Computed values

When an O atom (neighbours Ga at 1.94 Å (which has 5 O), In at 2.08 Å (4 O), In at 2.19 Å (6 O); 3.5 Å from the defect) at an O vacancy (charge 0; the missing O was bonded to 2 In and 2 Ga; nearest metals Ga at 1.7 Å, In at 1.8 Å, In at 2.4 Å, Ga at 2.5 Å and In at 3.3 Å) in reduced-density amorphous InGaZnO4 (ρ = 5.53 g cm⁻³) (spectrum broadened by 1 eV, photon energies calibrated using the experimental ZnO peak) is calculated with r2SCAN with half a core hole (remark: not checked against measurements; a learned potential made the glass), the oxygen K-edge photoabsorption cross section at peak 1 of 3 is 1.14 Mb, the O K-edge XANES peak height (absolute cross section, 2nd of 3 peaks) is 0.78 Mb and the σ_peak (O K-edge XAS, peak 3 of 3) is 0.52 Mb.